Compound, Symmetry, Case, Theory, Remark, Result
Ga2CO, P-6m2, -, MACE-MPA-0 (machine-learned potential), -, volume 12.3 Å³/atom
NiBF5, P4/n, -, PBE+U, -, formation energy -2.79 eV/atom
MgFeV2O6, P1, -, PBE+U, -, formation energy -2.42 eV/atom
ordered ZnSe0.4Te0.6, I-4m2, "under uniaxial strain of +3% in the [001] direction, other dimensions fixed", DFT-LDA, -, "energy relative to the unstrained cell 5.530 meV/atom; uniaxial stress, positive in tension 2.279 GPa"
LiZrPt2, Fm-3m, P = 2 GPa, PW91, -, density of states within about 0.2 eV of the Fermi level 0.483 states/eV per atom; mean Fermi velocity 7.383 10⁵ m/s
HgZn4S5, R3m, -, SevenNet-0 (machine-learned potential), -, elastic constant C44 21.80 GPa
ZrTaW4N6, P3m1, +1% biaxial strain in the (0001) plane, DFT (PBEsol), doubtful, energy relative to the unstrained cell 3.536 meV/atom
BeCd2ZnSe4, Pm, -0.75% isotropic strain within the (100) plane, PET-MAD-S 1.6 (machine-learned potential), -, volume 23.9 Å³/atom